First-principles data

- second transition state in the aqueous cleavage of the Si-C bond of Si(OH)2F-CH3 (a cluster model of a low-k organosilicate) by two HF, 3 further explicit waters, etchant at 1 mol/L, its parts already together, associative path; at this point: Si-F forms and 2 H transfers: B3LYP-D4/C-PCM internuclear distance of the scissile Si–C bond to the leaving group 1.852 angstrom, imaginary frequency magnitude 168 1/cm, forming Si–F bond distance 2.444 angstrom, angle between the forming bond and the leaving-group bond 168 deg
- transition state of the gas-phase ligand exchange SiH(CH3)3 + SiH3N(CH3)2 → SiH(CH3)2(N(CH3)2) + SiH3CH3, singlet-state reaction: ωB97X-D3(BJ) forming Si–C bond length 2.32 angstrom, Mayer bond order of the incipient Si···C bond 0.48
- gas-phase reaction of SiCl2(CH3)(N(CH3)2) with HCl giving SiCl3N(CH3)2 and CH4: ωB97X-D3(BJ) reacting Si-C bond length in reactant 1 1.85 angstrom, BO_Mayer(Si–C) of the reacting bond in reactant 1 1.17, atomic charge of Si in the first reactant from Hirshfeld population analysis 0.39 e, d(H–Cl) of the reacting bond in the second reactant 1.28 angstrom, H–Cl Mayer bond order in the second reactant (reacting bond) 0.99
- second transition state in the aqueous oxidation of the Si-C bond of Si(OH)F2-CH2SiH3 (a cluster model of SiC or SiCO) by peracetic acid, 3 further explicit waters, etchant at 1 mol/L, multistep oxidation; at this point: Si-O forms and H transfer: B3LYP-D4/C-PCM internuclear distance of the scissile Si–C bond to the leaving group 1.871 angstrom, imaginary frequency magnitude 67 1/cm, forming Si–O bond distance 2.491 angstrom, angle between the forming bond and the leaving-group bond 170 deg